## hexagonal GaInO3 (space group No. 194), -0.75% uniaxial strain parallel to [11-20]
r²SCAN results
lowest optical phonon at the zone centre (negative if imaginary): 86.22 cm⁻¹
mean electronic relative permittivity: 4.086
long-wavelength refractive index (mean over directions): 2.021

## tetragonal GeRu2Zr (space group No. 123)
GGA-PBEsol results
lowest optical phonon at the zone centre (negative if imaginary): 114.7 cm⁻¹
mean linear thermal expansion coefficient at 300 K: 8.016 10⁻⁶/K
mean Grüneisen parameter at 300 K: 2.062

## Mn3HgSe2Te2 (space group P3m1)
GGA-PBEsol results
remark: not the ground state
lowest optical phonon at the zone centre (negative if imaginary): 20.56 cm⁻¹

## rhombohedral Au3Cu2Sn (space group No. 155)
PET-OMat-S (machine-learned potential) results
lowest optical phonon at the zone centre (negative if imaginary): 23.58 cm⁻¹